DFT results

- tetragonal Zr2CaSrN4 [P4mm]: PET-OMAD-S (machine-learned potential) (remark: without LO-TO splitting) ω_max(Γ) 725 cm⁻¹
- hexagonal Cu2Ca2AsSb [P-6m2], +2.4% biaxial strain in the (10-10) plane: DFT (LDA) (remark: without LO-TO splitting) ω_max(Γ) 246 cm⁻¹
- monoclinic ordered In0.5Ga0.5Br3 [C2]: rVV10 (remark: without LO-TO splitting) ω_max(Γ) 203 cm⁻¹
- orthorhombic PtV5 [Cmmm]: DFT-r2SCAN (remark: without LO-TO splitting) ω_max(Γ) 299 cm⁻¹
- trigonal Hg2Cd3MgSe6 [P3m1]: PET-OMAD-S (machine-learned potential) (remark: without LO-TO splitting) ω_max(Γ) 283 cm⁻¹
- trigonal PbHf2Sr3O9 [P-3m1]: SevenNet-l3i5 (machine-learned potential) (remark: without LO-TO splitting) ω_max(Γ) 820 cm⁻¹
- monoclinic Sn2Ge3Se6 [C2]: PET-MAD-S 1.6 (machine-learned potential) (remark: without LO-TO splitting) ω_max(Γ) 198 cm⁻¹
- tetragonal Li2Cs2OIBr [I4mm]: MACE-MPA-0 (machine-learned potential) (remark: without LO-TO splitting) ω_max(Γ) 384 cm⁻¹
- monoclinic NbLa2KO6 [C2/m]: PET-MAD-S 1.6 (machine-learned potential) (remark: without LO-TO splitting) ω_max(Γ) 760 cm⁻¹
- trigonal Mo3STe5 [P3m1]: r2SCAN+rVV10 (remark: without LO-TO splitting) ω_max(Γ) 333 cm⁻¹
- cubic Pt3Co [Pm-3m], +2.4% shear strain between [110] and [001]: MEAM (force field) (remark: without LO-TO splitting) ω_max(Γ) 214 cm⁻¹
- orthorhombic CuGeTe [Pmn21]: PET-MAD-S 1.6 (machine-learned potential) (remark: without LO-TO splitting) ω_max(Γ) 196 cm⁻¹